First-principles data

Ba2LaCu3O7 (P4mm); TM; average DOS within approximately ±0.4 eV of the Fermi level: 0.353 states/eV per atom
La6CN2 (P-1), (110) surface, 6.2 Å film; HSE06 (remark: doubtful: it includes the strain energy of another functional's geometry); γ_surf: 0.71 J/m²
RbKCuAuCl2Br4 (I-4m2, No. 119); MACE-MPA-0+D3(BJ) (machine-learned potential); atomic volume: 29.6 Å³/atom
Au3In4Sn2 (I-4m2, No. 119), neutral C interstitial, 45-atom supercell, referenced to the pure elements; PBEsol (remark: doubtful); formation energy: 3.85 eV
IrB3 (P6_3/mmc, No. 194), B-site Al (6-fold site), 1 out of 54; PET-OMAD-S (machine-learned potential); substitution energy E_sub: 2.30 eV
Mn4ZnGaC2 (P-6m2), (11-20) surface, 4.3 Å film; HSE06 (remark: doubtful: it includes the strain energy of another functional's geometry); γ_surf: 1.85 J/m²
HfZr2N (R-3m, No. 166); r²SCAN; E_form: -0.97 eV/atom
MnFe6Ge6 (P6/mmm, No. 191), (10-11) facet, slab thickness = 11.3 Å; LDA; magnetic moment per atom: 0.95 Bohr magnetons per atom